{"compound": "parallel bilayer MoSi2N4, AbBcBbA BcCaCcB → AbBcBbA CaAbAaC sliding", "system": "at +2% biaxial strain, sites lettered from the bottom, anions in capitals", "method": "HSE06-D3(BJ) on r²SCAN+rVV10 geometries", "remark": "not checked against measurements", "shift in the vacuum electrostatic potential step, Δ(V_above − V_below) [mV]": -313.8, "reversible 2D polarisation P⊥ (half the absolute change in perpendicular dipole moment per unit area) [pC/m]": 1.389}